Calculated properties

1. Cl2O2VZr (Pmm2): r2SCAN+U+rVV10 mean spins with what they induce (V) 3 μB